Calculations on the gas-phase ion-pair formation e⁻ + WF6(SMe2) → WF6⁻ + Me2S⁺ + e⁻ with B2GP-PLYP-D3(BJ)//ωB97X-D3(BJ) (remark: not checked against measurements) yield a thermochemical reaction threshold ΔE(0 K) of 5.69 eV. With PBE0-D3(BJ)//ωB97X-D3(BJ), we obtain for the reactant complex of the gas-phase ligand exchange Ti(N(CH3)2)4 + Al(CH3)3 → Ti(N(CH3)2)3(CH3) + Al(N(CH3)2)(CH3)2 (calculated as a singlet) (remark: not checked against measurements) an enthalpy at 298 K with respect to the infinitely separated reactants of -95.0 kJ/mol.